Computed values

Cs2CuPdO4 (Amm2)
functional: DFT-HSE06
maximum absolute local magnetic moment on Pd (atomic-sphere integration): 0.43 μB
maximum absolute local magnetic moment on O (atomic-sphere integration): 0.23 μB

FeNiAu2 (P4mm)
functional: DFT-HSE06
calculated band gap: 0.0 eV

Ni3PtO2(BO3)2 (C2/m)
functional: r2SCAN+U
ratio of bulk to shear moduli (K/G): 2.39
longitudinal sound velocity: 6.61 km s⁻¹
shear wave velocity: 3.42 km s⁻¹
mean sound velocity v_m: 3.83 km s⁻¹
Debye temperature T_D: 536 K
minimum lattice thermal conductivity: 1.7 W/mK

Fe4PdPt5 (P4/mmm)
functional: DFT-r2SCAN
remark: metallic, and in good metals electrons carry most of the heat
ratio of bulk to shear moduli (K/G): 2.62
longitudinal sound velocity: 4.64 km s⁻¹
shear wave velocity: 2.33 km s⁻¹
mean sound velocity v_m: 2.62 km s⁻¹
Debye temperature T_D: 322 K
minimum lattice thermal conductivity: 0.88 W/mK

Ca8Sb4H2O (I4/mmm)
functional: DFT-r2SCAN
energy separation ΔE to the next valence band: 0.11 eV

Pd4Pt2Au (C2/m)
functional: DFT-r2SCAN
Pt magnetic moment: 0.26 μB
Au magnetic moment: 0.04 μB

LaMn2C3 (Cmcm)
functional: DFT-r2SCAN
electron occupation of the 2p subshell per carbon atom: 3.2
centre of gravity of the occupied C 2p states with respect to the Fermi energy: -4.54 eV

Y3Ru2Ga (P4/mmm)
functional: DFT-r2SCAN
electron occupation of the 4d subshell per yttrium atom: 2.1
centre of gravity of the occupied Y 4d states with respect to the Fermi energy: -1.86 eV
electron occupation of the 4d subshell per ruthenium atom: 7.5
centre of gravity of the occupied Ru 4d states with respect to the Fermi energy: -1.57 eV
electron occupation of the 4s subshell per gallium atom: 1.2
centre of gravity of the occupied Ga 4s states with respect to the Fermi energy: -6.26 eV

BaCuHgF6 (C2)
functional: DFT-r2SCAN
ΔE to next VB (same spin): 0.40 eV
separation of the valence-band edges of the two spin channels: 0.11 eV

C16H13ClO2 (P2_1)
functional: r2SCAN+rVV10
electron occupation of the 3p subshell per chlorine atom: 5.1
occupied Cl 3p band center relative to the valence band maximum: -3.77 eV

TiMo3Ga2C2 (P3m1)
functional: DFT-r2SCAN
interband part of Im ε(ω) at a photon energy of 0.5 eV: 39
interband part of Im ε(ω) at a photon energy of 0.75 eV: 34
interband part of Im ε(ω) at a photon energy of 1 eV: 36
interband part of Im ε(ω) at a photon energy of 1.25 eV: 26
interband part of Im ε(ω) at a photon energy of 1.5 eV: 25
interband part of Im ε(ω) at a photon energy of 2 eV: 17

Nb4VW5 (P4/mmm)
functional: DFT-r2SCAN
interband part of Im ε(ω) at a photon energy of 3 eV: 20
interband part of Im ε(ω) at a photon energy of 5 eV: 25

Sr6GaN2 (C2/m)
functional: r2SCAN+rVV10
magnetic moment: 0.1 μB per atom

MgAgIn2 (I4/mmm)
functional: DFT-r2SCAN
DOS at E_F: 0.30 per eV per atom

Sr3Al4Ge2 (P-62m)
functional: DFT-r2SCAN
interband part of Im ε(ω) at a photon energy of 0.5 eV: 34
interband part of Im ε(ω) at a photon energy of 0.75 eV: 29
interband part of Im ε(ω) at a photon energy of 1 eV: 29
interband part of Im ε(ω) at a photon energy of 1.25 eV: 39
interband part of Im ε(ω) at a photon energy of 1.5 eV: 29
interband part of Im ε(ω) at a photon energy of 2 eV: 23

Sr8ZnIn2 (C2/m)
functional: DFT-r2SCAN
bulk modulus B_0: 18 GPa

Mn2Ni4Zn3 (P-3m1)
functional: DFT-r2SCAN
volume scaling exponent of the magnetic moment: 0.49
bulk modulus under hydrostatic loading: 151 GPa

Fe5Co3 (C2/m)
functional: DFT-r2SCAN
Fe 3d partial density of states at the Fermi level per eV per Fe atom: 0.29
Co 3d partial density of states at the Fermi level per eV per Co atom: 0.23

Ba3Ga2Al3 (P63/mmc)
functional: DFT-r2SCAN
Bader volume averaged over Ba sites: 29.3 Å^3
Bader volume averaged over Ga sites: 35.0 Å^3
Bader volume averaged over Al sites: 22.5 Å^3

MgSb (Pbca)
functional: r2SCAN+rVV10
DOS effective mass m_d* of the conduction band: 1.1 m0
300 K effective density of conduction-band states N_C: 3e+19 cm^-3
energy of the next conduction band above the lowest one: 0.00 eV
hole effective mass m_h*: 0.47 m0
valence-band density-of-states effective mass: 0.89 m0
hole effective density of states (Nv) at 300 K: 2.1e+19 cm^-3

CaCuZn3 (Cmcm)
functional: DFT-r2SCAN
spectral width of the hyperbolic regime: 0.00 eV
average interband dielectric loss factor ε″ over the 800–2500 nm band: 39

Na2RhF6 (P4_2/mnm)
functional: DFT-HSE06
calculated band gap: 2.4 eV

TiCuSiP (P4/nmm)
functional: DFT-r2SCAN
principal component of the electric field gradient at the titanium site: 0.20 ×10²¹ V/m²
asymmetry parameter η of the Ti EFG tensor: 0.00
magnitude of e²qQ/h at the Ti site: 1.20 MHz
highest nuclear quadrupole resonance frequency of titanium: 0.257 MHz
principal component of the electric field gradient at the copper site: 2.20 ×10²¹ V/m²
asymmetry parameter η of the Cu EFG tensor: 0.00

ZnInGa5 (P4/mmm)
functional: DFT-r2SCAN
principal component of the electric field gradient at the indium site: -6.11 ×10²¹ V/m²
asymmetry parameter η of the In EFG tensor: 0.00
magnitude of e²qQ/h at the In site: 114 MHz
highest nuclear quadrupole resonance frequency of indium: 19.0 MHz